Calculated properties

According to derived from HSE06, and from the Bethe-Salpeter equation (on r2SCAN's bands, from G0W0's gap), with any spin-orbit correction, MoO3 in Pmc21 (gap: G0W0) has a first bright exciton energy with spin-orbit correction of 3.15 eV.